We ran SevenNet-0 (machine-learned potential) on CdZn3Se4 [P-43m] and found that its bulk modulus B0 is 54 GPa.